Simulation summary

With r²SCAN, we obtain for CrRh5Al4 [P4/mmm] a formation energy of -0.96 eV atom⁻¹. With r²SCAN, we obtain for SrRu2Ge2B [P4/mmm] a formation energy of -0.47 eV atom⁻¹. With r²SCAN, we obtain for Sc6Ru5Al [Immm] a formation energy of -0.61 eV atom⁻¹. With r2SCAN+rVV10, we obtain for NaInSn2Br6 [P1] a formation energy of -0.96 eV atom⁻¹.